Computed values

With mBEEF, we obtain for CaTaNO2 (I4/mcm) an electron effective mass of 0.35 m_e. With r2SCAN, we obtain for Mg2AlGa3O8 (R-3m) an electron effective mass of 0.32 m_e. With LDA, we obtain for NaBaAgSnS4 (I-4) (remark: doubtful: it includes the strain energy of another functional's geometry) a formation energy of -1.05 eV/atom. Calculations on BaLa2Hg3 (P4/mmm) (in the CaLa2Hg3 lattice) with PET-OMAD-S (machine-learned potential) yield a lowest optical phonon at the zone centre (negative if imaginary) of 45.42 cm⁻¹. Calculations on Fe2IrZn (P4/mmm) with PBEsol yield a volume of 12.6 Å³/atom. With r2SCAN, we obtain for Ag3AlGa2O6 (C2/m) (uniaxially strained by +1% along [001]) (remark: without LO-TO splitting) a highest zone-center phonon of 678 cm-1. With PET-OMat-S (machine-learned potential), we obtain for TiSi3O8 (Pmmm) a mean lattice thermal conductivity at 300 K of 22.41 W/(m K) and a mean lattice thermal conductivity at 300 K with a single isotope of each element of 22.58 W/(m K). Calculations on HfGeO4 (I-4m2) with revTPSS yield a hole mass (harmonic mean over directions) of 3.465 m_e.